{"compound": "TcCCl₇", "space_group": "Cc", "method": "r²SCAN+rVV10", "net magnetization [μ_B/atom]": 0.00}